Computed values

NH2/H-terminated Si(100)-(2×1) (one of each per dimer, all NH2 on the same side of the dimer row), reaction MoOCl4 → MoCl4* + O*, 1.18 nm² cell, gas at 10 Pa
functional: transition-state theory on r²SCAN+rVV10
remark: this method missed its lab check on sticking probabilities; an electron probably moves on adsorption; with estimated vibrations
Arrhenius activation energy for reaction from the adsorbed state (250 °C): 0.92 eV
log10(ν / s⁻¹) of the reaction out of the adsorbed state at 250 °C: 13.9
log10 of the forward rate constant from the adsorbed state (s⁻¹) at 250 °C: 5.1

HfO2(-111) (monoclinic, hydroxylated, terminal OH 2.3/nm², bridging OH 2.3/nm²), reaction O-H* + HfCp(NMe2)3 → O-Hf(C5H5)(NMe2)2* + HNMe2 (HfCp(NMe2)3 = (cyclopentadienyl)tris(dimethylamido)hafnium), 1.31 nm² cell, gas at 10 Pa
functional: transition-state theory on r²SCAN+rVV10
remark: this method missed its lab check on sticking probabilities; a lower path may exist
Arrhenius activation energy for reaction from the adsorbed state (250 °C): 0.11 eV
log10(ν / s⁻¹) of the reaction out of the adsorbed state at 250 °C: 13.9
log10 of the forward rate constant from the adsorbed state (s⁻¹) at 250 °C: 12.9
log10 of the back-reaction rate constant in s⁻¹ at 250 °C: 10.0
decadic logarithm of the reaction probability per incident molecule at 250 °C: 0.0

clean (111) facet of Rh, reaction [C6H6N]* + Ru(tmm)(CO)3 → [C6H6N]Ru(tmm)(CO)2* + CO (Ru(tmm)(CO)3 = tricarbonyl(trimethylenemethane)ruthenium) at a full inhibitor layer of aniline (bound by aniline → C6H6N* + ½ H2; 3.0 per nm²), less one molecule per cell,, 0.99 nm² cell, gas at 10 Pa
functional: transition-state theory on rev-vdW-DF2//r²SCAN+rVV10
remark: not checked against measurements; from a constrained structure, not a true saddle; its electronic state is in doubt; r2SCAN+rVV10's magnetism here may be an artefact; with estimated vibrations
Arrhenius activation energy for reaction from the adsorbed state (250 °C): 0.33 eV
log10 of the forward rate constant from the adsorbed state (s⁻¹) at 250 °C: 8.2
log10 of the back-reaction rate constant in s⁻¹ at 250 °C: 0.7
log10 of the gross forward rate per site in s⁻¹ at 250 °C, not corrected for the reverse reaction: -0.1

clean (111) facet of Cu, reaction HfCl4 → HfCl3* + Cl* at a full inhibitor layer of pinacolborane (bound by HBpin → BC6H12O2* + ½ H2; 2.7 per nm²), less one molecule per cell,, 1.48 nm² cell, gas at 10 Pa
functional: transition-state theory on optB88-vdW//r²SCAN+rVV10
remark: not checked against measurements; an unconfirmed saddle; the inhibitors move aside, over an unknown barrier; with estimated vibrations
Arrhenius activation energy for reaction from the adsorbed state (250 °C): 0.28 eV
log10 of the forward rate constant from the adsorbed state (s⁻¹) at 250 °C: 10.5
log10 of the back-reaction rate constant in s⁻¹ at 250 °C: 7.8
log10 of the gross forward rate per site in s⁻¹ at 250 °C, not corrected for the reverse reaction: 4.1

clean, unfunctionalized surface of amorphous Al2O3, reaction HfCl4 → HfCl3* + Cl* at a full inhibitor layer of aniline (bound by aniline → C6H6N* + H*; 2.7 per nm²), less one molecule per cell,, 1.11 nm² cell, gas at 10 Pa
functional: transition-state theory on ωB97M-V//r²SCAN+rVV10
remark: not checked against measurements; one patch of a glass that a learned potential made; with estimated vibrations
Arrhenius activation energy for reaction from the adsorbed state (250 °C): 1.04 eV
log10 of the forward rate constant from the adsorbed state (s⁻¹) at 250 °C: 3.1
log10 of the back-reaction rate constant in s⁻¹ at 250 °C: 2.9
log10 of the gross forward rate per site in s⁻¹ at 250 °C, not corrected for the reverse reaction: 3.1

β-Si3N4(0001) with 6.0 OH and 6.0 NH per nm², carrying the product of O-H* + Mo(NMe2)4 → O-Mo(NMe2)3* + HNMe2, reaction Mo(NMe2)3* + H2 → MoH(NMe2)2* + HNMe2, 1.50 nm² cell, gas at 10 Pa
functional: transition-state theory on optB88-vdW//r²SCAN+rVV10
remark: not checked against measurements; a bond of the adsorbed molecule is much longer than in the gas; the precursor's own reaction is doubtful; the slab has a lower form
Arrhenius activation energy for reaction from the adsorbed state (250 °C): 1.08 eV
log10 of the forward rate constant from the adsorbed state (s⁻¹) at 250 °C: 3.0

TiN(111) whose next N layer is entirely O, with one O in three carrying H, and with the surface product of O-H* + WCl5 → O-WCl4* + HCl, reaction WCl4* + H2 → WHCl3* + HCl, 0.93 nm² cell, gas at 10 Pa
functional: transition-state theory on r²SCAN+rVV10
remark: not checked against measurements; a lower path may exist; the precursor's own reaction is doubtful
Arrhenius activation energy for reaction from the adsorbed state (250 °C): 0.94 eV
log10(ν / s⁻¹) of the reaction out of the adsorbed state at 250 °C: 12.9
log10 of the forward rate constant from the adsorbed state (s⁻¹) at 250 °C: 3.8
log10 of the back-reaction rate constant in s⁻¹ at 250 °C: 12.5
decadic logarithm of the reaction probability per incident molecule at 250 °C: -12.0

Mo(110) surface covered by half a monolayer of oxygen on triply coordinated sites in a (2×1) pattern, reaction [C6H6N]* + HfCl4 → Cl* + [C6H6N]HfCl3* at a full inhibitor layer of aniline (bound by aniline → C6H6N* + ½ H2; 3.9 per nm²), 1.82 nm² cell, gas at 10 Pa
functional: transition-state theory on rev-vdW-DF2//r²SCAN+rVV10
remark: not checked against measurements; from a constrained structure, not a true saddle; the top may be a constrained point on the way into the layer; with estimated vibrations
Arrhenius activation energy for reaction from the adsorbed state (250 °C): 1.48 eV
log10 of the forward rate constant from the adsorbed state (s⁻¹) at 250 °C: -0.8
log10 of the back-reaction rate constant in s⁻¹ at 250 °C: -1.8
decadic logarithm of the reaction probability per incident molecule at 250 °C: -14.8

clean (110) facet of W, reaction ZrCp(NMe2)3 → C11H22N3Zr* + H* (by C-H scission; ZrCp(NMe2)3 = (cyclopentadienyl)tris(dimethylamido)zirconium) at a full inhibitor layer of (dimethylamino)trimethylsilane (bound by SiMe3(NMe2) → SiC5H14N* + ½ H2; 2.0 per nm²), 1.48 nm² cell, gas at 10 Pa
functional: transition-state theory on rev-vdW-DF2//r²SCAN+rVV10
remark: not checked against measurements; with estimated vibrations
Arrhenius activation energy for reaction from the adsorbed state (250 °C): 1.42 eV
log10 of the forward rate constant from the adsorbed state (s⁻¹) at 250 °C: -5.8
decadic logarithm of the reaction probability per incident molecule at 250 °C: -19.4

amorphous SiO2 film surface with an areal OH density of 4.1/nm², reaction C6H15Si* + H2 → C6H16Si + H* at a full inhibitor layer of butyl(dimethylamino)dimethylsilane (bound by SiMe2(nBu)(NMe2) + H* → SiC6H15* + C2H7N; 2.1 per nm²), 1.45 nm² cell, gas at 10 Pa
functional: transition-state theory on r²SCAN+rVV10
remark: this method missed its lab check on layers' densities and losses; one patch of a glass that a learned potential made; the slab has a lower form
Arrhenius activation energy for reaction from the adsorbed state (250 °C): 2.52 eV
log10(ν / s⁻¹) of the reaction out of the adsorbed state at 250 °C: 11.3
log10 of the forward rate constant from the adsorbed state (s⁻¹) at 250 °C: -13.0
log10 of the back-reaction rate constant in s⁻¹ at 250 °C: 0.4
decadic logarithm of the reaction probability per incident molecule at 250 °C: -27.7

clean (0001) facet of Ru, reaction Ru(tmm)(CO)3 → Ru(tmm)(CO)2* + CO* (Ru(tmm)(CO)3 = tricarbonyl(trimethylenemethane)ruthenium) at a full inhibitor layer of (dimethylamino)trimethylsilane (bound by SiMe3(NMe2) → SiC5H14N* + ½ H2; 1.9 per nm²), 1.57 nm² cell, gas at 10 Pa
functional: transition-state theory on r²SCAN+rVV10
remark: not checked against measurements; from a constrained structure, not a true saddle; the inhibitors move aside, over an unknown barrier; the inhibitors turn to a higher form, which may not be needed; the top may be a constrained point on the way into the layer; with estimated vibrations
Arrhenius activation energy for reaction from the adsorbed state (250 °C): 1.11 eV
log10 of the forward rate constant from the adsorbed state (s⁻¹) at 250 °C: 1.3

amorphous WO3 with 4.1 OH/nm² (model of the native oxide on W), reaction O-H* + MoCl5 → O-MoCl4* + HCl at a full inhibitor layer of 3-hexyne (bound by hexyne + H* → C6H11*; 2.7 per nm²), less one molecule per cell,, 1.46 nm² cell, gas at 10 Pa
functional: transition-state theory on rev-vdW-DF2//r²SCAN+rVV10
remark: not checked against measurements; from a constrained structure, not a true saddle; one patch of a glass that a learned potential made; the products lie above the transition state; with estimated vibrations
Arrhenius activation energy for reaction from the adsorbed state (400 °C): 0.93 eV
log10 of the forward rate constant from the adsorbed state (s⁻¹) at 400 °C: 7.1
decadic logarithm of the reaction probability per incident molecule at 400 °C: -6.5

hydroxylated monoclinic ZrO2(-111), with 4.5 bridging OH per nm², carrying the product of O-H* + MoO2(acac)2 → O-MoO2(acac)* + Hacac, reaction MoO2(acac)* + H2 → MoHO2* + Hacac, 1.33 nm² cell, gas at 10 Pa
functional: transition-state theory on r²SCAN+rVV10
remark: not checked against measurements
Arrhenius activation energy for reaction from the adsorbed state (250 °C): 1.48 eV
log10(ν / s⁻¹) of the reaction out of the adsorbed state at 250 °C: 11.5
log10 of the forward rate constant from the adsorbed state (s⁻¹) at 250 °C: -2.8
log10 of the back-reaction rate constant in s⁻¹ at 250 °C: 8.4
Arrhenius activation energy for product desorption into the gas phase at 250 °C: 0.73 eV
log10 of the prefactor of desorption of the gaseous product in s⁻¹ at 250 °C: 17.8

amorphous MoO3 with an OH density of 4.1 nm⁻², as a model of native Mo oxide, reaction Ru(PhEt)(Et-chd) → Ru(PhEt)* + Et-chd (Ru(PhEt)(Et-chd) = (1-ethyl-1,4-cyclohexadiene)(ethylbenzene)ruthenium), 1.46 nm² cell, gas at 10 Pa
functional: transition-state theory on optB88-vdW//r²SCAN+rVV10
remark: r2SCAN+rVV10 missed its lab check on sticking probabilities; a lower path may exist; an upper limit; from a constrained structure, not a true saddle; its electronic state is in doubt; one patch of a glass that a learned potential made; with estimated vibrations
Arrhenius activation energy for reaction from the adsorbed state (250 °C): 1.03 eV
log10 of the forward rate constant from the adsorbed state (s⁻¹) at 250 °C: 3.1
decadic logarithm of the reaction probability per incident molecule at 250 °C: 0.0

native-oxide model for ruthenium consisting of a disordered RuO2 layer on Ru(0001) with 3.8 OH per square nanometre, reaction O-H* + Ru(EtCp)2 → O-Ru(EtCp)* + EtCpH (Ru(EtCp)2 = bis(ethylcyclopentadienyl)ruthenium) at a full inhibitor layer of bis(dimethylamino)dimethylsilane (bound by SiMe2(NMe2)2 + H* → SiC4H12N* + C2H7N; 1.9 per nm²), less one molecule per cell,, 1.57 nm² cell, gas at 10 Pa
functional: transition-state theory on rev-vdW-DF2//r²SCAN+rVV10
remark: not checked against measurements; its electronic state is in doubt; one patch of a glass that a learned potential made; with estimated vibrations
Arrhenius activation energy for reaction from the adsorbed state (250 °C): 1.59 eV
log10 of the forward rate constant from the adsorbed state (s⁻¹) at 250 °C: -2.7
log10 of the back-reaction rate constant in s⁻¹ at 250 °C: 10.0
decadic logarithm of the reaction probability per incident molecule at 250 °C: -14.0

amorphous Ta2O5 film surface with an areal OH density of 4.7/nm², reaction [C2H5O]* + MoCl5 → Cl* + [C2H5O]MoCl4 at a full inhibitor layer of ethanol (bound by EtOH + OH* → C2H5O* + H2O; 4.7 per nm²), less one molecule per cell,, 1.27 nm² cell, gas at 10 Pa
functional: transition-state theory on optB88-vdW//r²SCAN+rVV10
remark: not checked against measurements; from a constrained structure, not a true saddle; one patch of a glass that a learned potential made; the slab has a lower form; the top may be a constrained point on the way into the layer; with estimated vibrations
Arrhenius activation energy for reaction from the adsorbed state (400 °C): 0.86 eV
log10 of the forward rate constant from the adsorbed state (s⁻¹) at 400 °C: 5.5

bare CoSi2(111) with the surface stacking sequence Si/Co/Si, reaction Hf(NMe2)4 → Hf(NMe2)3* + NMe2* (Hf(NMe2)4 = tetrakis(dimethylamido)hafnium) at a full inhibitor layer of aniline (bound by aniline → C6H6N* + H*; 3.6 per nm²), 1.10 nm² cell, gas at 10 Pa
functional: transition-state theory on rev-vdW-DF2//r²SCAN+rVV10
remark: not checked against measurements; a surface atom is drawn up, over an unknown barrier; from a constrained structure, not a true saddle; with estimated vibrations
Arrhenius activation energy for reaction from the adsorbed state (250 °C): 3.86 eV
log10 of the forward rate constant from the adsorbed state (s⁻¹) at 250 °C: -29.8
decadic logarithm of the reaction probability per incident molecule at 250 °C: -43.7